We ran DFT-PBEsol on the (100) thallium nickelate surface in No. 62 (8.0 Å thick) and found that its magnetic moment is 0.08 Bohr magnetons per atom.

When InAl5N3As3 in Cm is calculated with DFT-HSE06, the theoretical largest energy gap near the Fermi level is 0.445 eV and the theoretical electronic gap between occupied and empty levels is 0.445 eV.

We ran DFT (LDA) on Mg2Y2Ag3Au in I4mm and found that its theoretical band gap is 0.00 eV.

We ran DFT-PBEsol on Zn2Sn2PBiSb2 in No. 5 and found that its average DOS within approximately ±0.4 eV of the Fermi level is 0.077 states/eV per atom and its mixing enthalpy with respect to C2 Zn2Sn2PSb3 and C2 Zn2Sn2PBi3 is -2.315 meV atom⁻¹.

We ran rMS-RPBEl on oxygen on the nitrogen site in NbO-type tungsten mononitride (substitution level 1/12) (remark: doubtful: it includes the strain energy of another functional's geometry) and found that its substitution energy E_sub is -2.04 eV.

We ran EAM (force field) on the (10-10) AgCo surface in No. 164 (4.7 Å thick) and found that its γ_surf is 1.18 J/m2.

We ran HISS on SrCa2In2Ge in Cmcm and found that its theoretical band gap is 0.00 eV.

When germanium on the selenium site in 2H-niobium diselenide (substitution level 1/16) is calculated with rVV10 (remark: doubtful: the cells may differ in a second way, such as a distortion that only some of them made, so their differences needn't come from the stated change), the average DOS within approximately ±0.4 eV of the Fermi level is 0.672 states/eV per atom.

We ran vdW-DF3-opt2 on Sc5S2 in No. 15 and found that its average DOS within approximately ±0.4 eV of the Fermi level is 1.058 states/eV per atom.

We ran DFT (LDA) on FeNi4Al in C2/m and found that its average DOS within approximately ±0.2 eV of the Fermi level is 0.819 states/eV per atom, its spin polarisation of the electronic states near the Fermi level is -36.14 % and its highest spin magnetic moment among all atomic sites is 2.729 μB.

We ran PBEsol+D3(BJ) on neutral copper at an interstitial site in Bi3SbSTe5 in No. 8 (30-atom supercell) and found that its theoretical largest energy gap near the Fermi level is 0.243 eV and its theoretical electronic gap between occupied and empty levels is 0.000 eV.

We ran DFT-HSE06 on the (100) surface of CoPt4Ni4 in I4/mmm (11.9 Å film) and found that its magnetic moment is 0.88 Bohr magnetons per atom.

When the (11-20) C40 vanadium disilicide surface (5.3 Å thick) is calculated with DFT-PBEsol, the WF is 4.38 eV. As measured, VSi2 (P6222) has a work function of 3.2 eV (298 K).

We ran r2SCAN+rVV10 on MnSe2O5 in No. 15 and found that its highest spin magnetic moment among all atomic sites is 4.373 μB.

When Fe substituting for Cr in beta-Cr2N in P-31m (5.56% Fe) is calculated with PBEsol+DMFT, the largest screened d-shell local moment in the paramagnetic phase is 1.068 μB and the largest instantaneous d-shell moment m_inst is 2.125 μB.

When the (010) PdV5 surface in No. 12 (9.1 Å thick) is calculated with DFT-PBEsol, the γ_surf is 2.90 J/m2.

We ran vdW-DF2 on the (11-20) Ga2V3TaC2 surface in No. 156 (7.4 Å thick) (remark: doubtful: it includes the strain energy of another functional's geometry) and found that its γ_surf is 2.12 J/m2.

We ran SevenNet-0 (machine-learned potential) on V2Ta2Si4AsP3 in No. 107 and found that its bulk elastic modulus is 166 GPa.

When the (100) SnTi3C surface in No. 127 (5.9 Å thick) is calculated with DFT-r2SCAN, the γ_surf is 2.16 J/m2.

We ran WC on cadmium on the indium site (next to 4 As) in Ga5In2P2As5 in No. 1 (substitution level 1/4) (remark: doubtful: it includes the strain energy of another functional's geometry) and found that its substitution energy E_sub is 0.68 eV.

We ran DFT-PBEsol on the (100) NiFe2W surface in No. 119 (5.4 Å thick) and found that its magnetic moment is 0.84 Bohr magnetons per atom.

We ran DFT-r2SCAN on Pd6Sc3InLuY in No. 44 and found that its polycrystalline transverse sound velocity is 2.043 km/s and its Debye temperature (elastic) is 257.9 K.

When cesium on the barium site (site 1 of 3) in hexagonal perovskite Ta4Ba5O15 (substitution level 1/5) is calculated with BLYP (remark: doubtful: the moment doesn't fit the electron count, so bands are partly filled on this k-mesh), the total spin moment per cell is 0.570 μB and the highest spin magnetic moment among all atomic sites is 0.072 μB.

When the (0001) Al4CuIr2 surface in No. 166 (13.3 Å thick) is calculated with DFT-r2SCAN, the mean distance to the closest neighbouring atom is 2.491 angstrom, the film thickness (nucleus to nucleus) is 11.57 angstrom and the minimum interatomic distance is 2.473 angstrom.

When the (010) ZnBeS2 surface in No. 26 (12.5 Å thick) is calculated with DFT (LDA) (remark: doubtful: it includes the strain energy of another functional's geometry), the γ_surf is 0.68 J/m2.

When the (100) rubidium silver bismuth chloride surface in No. 87 (11.0 Å thick) is calculated with DFT-PBEsol, the theoretical band gap is 1.71 eV.

When Rh5PdMo3Zr9 in No. 149 (two widely spaced dopants) is calculated with DFT-r2SCAN, the average DOS within approximately ±0.4 eV of the Fermi level is 0.573 states/eV per atom and the pair interaction energy E_int (negative values indicate attraction) is -0.080 eV.

When molybdenum on the niobium site (3-fold site) in niobium mononitride in No. 189 (substitution level 1/18) is calculated with OFR2, the average DOS within approximately ±0.4 eV of the Fermi level is 0.210 states/eV per atom.

We ran PET-MAD-S 1.6 (machine-learned potential) on Bi substituting for Pb (next to 6 Te) in Pb5STe4 in C2/m (1 in 15) and found that its substitution energy E_sub is 0.90 eV.

When neutral hydrogen at an interstitial site in SnGe13 in No. 160 (supercell size: 42 atoms, chemical potential limit: Sn-rich) is calculated with DFT-r2SCAN (remark: doubtful), the formation energy is 1.66 eV.

We ran DFT-HSE06 on bromine on the sulfur site in ordered Hg0.25Zn0.75S in No. 215 (substitution level 1/16) and found that its theoretical largest energy gap near the Fermi level is 2.219 eV and its theoretical electronic gap between occupied and empty levels is 0.000 eV.

We ran r2SCAN+D3(BJ) on iodine on the sulfur site (site 1 of 4) in AsTeS2 in No. 1 (12.5% I substitution) and found that its lattice parameter a is 4.294 angstrom, its unit cell dimension b is 5.858 angstrom, its unit-cell parameter c is 9.008 angstrom, its average bond length at the dopant site (2 nearest neighbors) is 2.961 angstrom and its change in cell volume per atom is -5.709 %.